At the DFT (r2SCAN) level, the phosphorus interstitial in tantalum(IV) carbide [Fm-3m, cubic] (P pushes one C aside and takes its lattice position, P2 atmosphere at 1 bar, barring compound formation) (remark: not checked against measurements; the small cell strains the interstitial, raising its energy) shows a log10 of the solubility in P atoms per host atom (100 °C) of -88.2, a log10 of the solubility in P atoms per host atom (400 °C) of -50.6 and a log10 of the solubility in P atoms per host atom (800 °C) of -33.2.
At the PBEsol on rescaled RPBE geometries level, the phosphorus interstitial in nickel [Fm-3m, cubic] (ferromagnetic, p(P2) = 1 bar, assuming no compound formation) (remark: not checked against measurements) shows a log10 of the solubility in P atoms per host atom (100 °C) of -6.8, a log10 of the solubility in P atoms per host atom (400 °C) of -6.0 and a log10 of the solubility in P atoms per host atom (800 °C) of -5.6.
At the PBEsol on rescaled r²SCAN geometries level, the phosphorus interstitial in ruthenium oxide [P4₂/mnm, tetragonal] (P_P2 = 1 bar, solid solution only, compounds not considered) (remark: not checked against measurements; run without spin, though r2SCAN would give the crystal moments) shows a log10 of the solubility in P atoms per host atom (800 °C) of -2.0.
At the RPBE on rescaled r²SCAN geometries level, the phosphorus interstitial in Ni₂Al₃ [P-3m1, trigonal] (P kicks out one Al and occupies its site, PH₃ and H₂ partial pressures of 1 bar each, neglecting compound formation) (remark: not checked against measurements) shows a log10 of the solubility in P atoms per host atom (100 °C) of -13.3, a log10 of the solubility in P atoms per host atom (400 °C) of -7.0 and a log10 of the solubility in P atoms per host atom (800 °C) of -3.9.
At the DFT (r2SCAN) level, the phosphorus interstitial in zirconium disilicide [Cmcm, orthorhombic] (P kicks out one Si and occupies its site, PH₃ and H₂ partial pressures of 1 bar each, neglecting compound formation) (remark: not checked against measurements) shows a log10 of the solubility in P atoms per host atom (100 °C) of -38.4, a log10 of the solubility in P atoms per host atom (400 °C) of -20.9 and a log10 of the solubility in P atoms per host atom (800 °C) of -12.5.
According to RPBE on rescaled r²SCAN geometries, the phosphorus interstitial in Ti₂AlC [P6₃/mmc, hexagonal] (PH₃ and H₂ partial pressures of 1 bar each, compound formation neglected) (remark: not checked against measurements; beyond the dilute limit, so only a formal value) has a log10 of the solubility in P atoms per host atom (100 °C) of 2.6, a log10 of the solubility in P atoms per host atom (400 °C) of 1.7 and a log10 of the solubility in P atoms per host atom (800 °C) of 1.5.